CdCaF<sub>4</sub> (Pmmn, #59) / PBEsol+D3 / lowest optical-branch frequency at the BZ center (negative for an imaginary mode): 93.52 cm⁻¹